DFT results

* α-Al₂O₃(0001) hydroxylated to a bridging OH coverage of 15.3 nm⁻², etch step *Al + *OH + HCl(g) → *Al-Cl + H2O(g) (HCl turning OH into H2O), surface area of 1.37 nm² per cell: r2SCAN+rVV10 new Al–Cl bond length in the product 2.43 Å